V3Mn2Mg10O15 (#8); r2SCAN+U; angular deviation δθ from collinearity for the nearest twisted spin pair in the magnetic spiral: 85 °
Ba2NiSeO6 (P63mc); r2SCAN+U; angular deviation δθ from collinearity for the nearest twisted spin pair in the magnetic spiral: 75 °